{"formula": "Mg3BeC2", "sg": "Pn-3m", "xc": "r2SCAN+D3(BJ)", "effective mass of electrons [m0]": 0.26}
{"formula": "Pb2SSe", "sg": "Pmn21, #31", "xc": "GLLB-SC", "remark": "doubtful", "effective mass of electrons [m0]": 0.19}
{"formula": "TiSiC2", "sg": "P-4m2", "xc": "MS-PBEl", "effective mass of electrons [m0]": 0.45}
{"formula": "PbCdI4", "sg": "C2/m, #12", "case": "2D slab, 1 monolayer", "xc": "rVV10", "remark": "doubtful", "effective mass of electrons [m0]": 0.72}
{"formula": "Hf2ZrSn2S10", "sg": "Cm, #8", "case": "2D slab, 1 monolayer", "xc": "r2SCAN+rVV10", "effective mass of electrons [m0]": 0.61}
{"formula": "LiNbO3-type ZnGeO3", "sg": "R3c", "xc": "SCAN", "effective mass of electrons [m0]": 0.24}
{"formula": "Hf2ZrS3Se3", "sg": "P31m, #157", "case": "2D slab, 3-layer-thick film", "xc": "mTASK", "effective mass of electrons [m0]": 0.46}
{"formula": "Lu6In2S11O", "sg": "P1, #1", "xc": "DFT (r2SCAN)", "effective mass of electrons [m0]": 0.99}
{"formula": "MgAlGaSnAs4", "sg": "I-4, #82", "xc": "DFT (r2SCAN)", "effective mass of electrons [m0]": 0.09}
{"formula": "V4Co4Si3Ge", "sg": "P-43m, #215", "xc": "SCAN", "effective mass of electrons [m0]": 0.41}
{"formula": "CsRb2K2LiBi2", "sg": "R-3m, #166", "xc": "DFT (r2SCAN)", "effective mass of electrons [m0]": 0.14}
{"formula": "BaPb3SeS3", "sg": "I4/mmm, #139", "xc": "DFT (r2SCAN)", "effective mass of electrons [m0]": 0.19}
{"formula": "Pd2GeO6", "sg": "C2/m, #12", "case": "2D slab, 1 monolayer", "xc": "HLE16", "effective mass of electrons [m0]": 1.90}
{"formula": "In7GaSe8", "sg": "Cm, #8", "case": "2D slab, 1 monolayer", "xc": "N12", "effective mass of electrons [m0]": 0.18}
{"formula": "CsIBr2", "sg": "R-3m, #166", "xc": "WC", "effective mass of electrons [m0]": 0.80}
{"formula": "NaSr2Pb2B3N6", "sg": "Fmmm", "xc": "HISS", "effective mass of electrons [m0]": 0.44}
{"formula": "MgCu2SiS2Se2", "sg": "Fmm2", "xc": "DFT (r2SCAN)", "effective mass of electrons [m0]": 0.23}
{"formula": "AlPSiS", "sg": "P3m1", "case": "sheet, 3 layers", "xc": "rVV10", "remark": "doubtful: two programs disagree under rVV10", "effective mass of electrons [m0]": 0.76}
{"formula": "HgGe2S2", "sg": "R-3m, #166", "xc": "DFT (r2SCAN)", "effective mass of electrons [m0]": 0.30}
{"formula": "MgAl2GeO6", "sg": "C2/c", "xc": "TASK", "effective mass of electrons [m0]": 0.58}
{"formula": "Ba2SrCaTi4O12", "sg": "I4mm, #107", "xc": "vdW-DF-cx", "remark": "doubtful", "effective mass of electrons [m0]": 0.58}
{"formula": "SrHOBr", "sg": "P63mc, #186", "xc": "MS-PBEl", "effective mass of electrons [m0]": 0.38}
{"formula": "Cs3ReO4", "sg": "I-42m", "xc": "DFT (PBEsol)", "remark": "doubtful", "effective mass of electrons [m0]": 0.91}
{"formula": "PtSiS", "sg": "Pca21, #29", "xc": "EV93", "effective mass of electrons [m0]": 0.30}